Calculated properties

monoclinic Zr$_4$SeS$_3$ (C2, No. 5); GGA-PBEsol; energy of mixing ΔE$_{mix}$ (reference states: ZrS and ZrSe, both in space group I41md) 16.55 meV atom⁻¹